Simulation summary

formula	space group	case	theory	computed energy band gap [eV]	experiment
Li12As2BiP	Imm2, no. 44	ε_[010] = -2.4%, uniaxial	PBE0-1/3	1.90	-
Rh2CrAg	P4/mmm, no. 123	constrained to the MgCrRh2 lattice	PBEsol+DMFT	0.00	-
In3Te	Imm2, no. 44	-	HSEsol	0.00	-
VTiB2	Amm2, no. 38	-	HSE06	0.00	-
Hg2PdCs2Cl8	C2/m, no. 12	constrained to the Rb2PdHg2Cl8 lattice	SCAN+rVV10	2.21	-
BaPbTi2O6	Amm2	+2.4% uniaxial strain along [010], other dimensions held	HSE03	3.50	-
C2H3AuClN	P21/m	at 0.5 GPa	rVV10	3.09	-
Al5Cu2Ni2Rh	P4mm, no. 99	(001) biaxial strain, ε_∥ = +1%, ε_⊥ = 0	r2SCAN	0.00	-
Si2Ge3	R3m	-	HSE06	1.08	Si0.4Ge0.6 (alloy, amorphous): optical gap = 1.41 eV (film, hydrogenated alloy)
ordered Cd0.5Hg0.5S	Cm, no. 8	-	r2SCAN	0.57	-
CdBH5	C2/c, no. 15	-	PBEsol+D3	2.19	-
TiZrSr2O6	P4/mmm, no. 123	-	GW (G0W0 from r²SCAN)	3.62	-
CuLaO3	R-3c, no. 167	biaxially strained by +0.5% in the (0001) plane	v2-sregTM	0.00	-
ZnFr4P2	R-3m, no. 166	constrained to the Fr4CdP2 lattice	TASK	2.19	-
CdSb2	I4122, no. 98	-	HSEsol	0.30	-
PdCoSrO6	P312, no. 149	constrained to the SrRhPdO6 lattice	PBEsol	0.00	-
Mo2Sr2NO5	P4/mmm, no. 123	-	HSE06	0.00	-
AlZnV4C2	P-6m2, no. 187	-	HSE06	0.00	-
CSe	Pnma, no. 62	-	r²SCAN+rVV10	2.60	-
C2Cl4N3As	Cmcm, no. 63	-	rVV10	2.38	-
Ti5CuNi2	Imm2, no. 44	-	HSE06	0.00	-
In2AgNaSe4	Ama2, no. 40	-	HSE06	0.45	-
GaIn5Cu2P4S4	I-42m, no. 121	-	AM05	0.29	-
Al2O6BrCl	R3m, no. 160	constrained to the Tl2O6BrCl lattice	r²SCAN0+SOC	4.21	-
Hg4CdSeTe4	Imm2, no. 44	biaxially strained by -3% in the (001) plane	rev-vdW-DF2	0.00	-
CoLuGe3	I4mm, no. 107	-	PBEsol+DMFT	0.00	-
MgGeTeO6	P312, no. 149	constrained to the CdGeTeO6 lattice	HSE06	4.23	-
Al4Co2TaTi	Pmm2, no. 25	(010) biaxial strain, ε_∥ = +1.5%, ε_⊥ = 0	r2SCAN	0.00	-
InGa7Se5S3	P3m1	-4.5% biaxial strain in the (0001) plane, other dimensions held	r²SCAN+D3(BJ)	1.70	-
Ni3Co4Mo	I4/mmm, no. 139	at 6 gigapascals	PBEsol	0.00	-
ZrHg3Se2Br6	P21/c, no. 14	-	PBEsol	1.99	-
LaRhP	I41md	-	HSE06	0.00	band gap = 0 eV (a metal, no gap)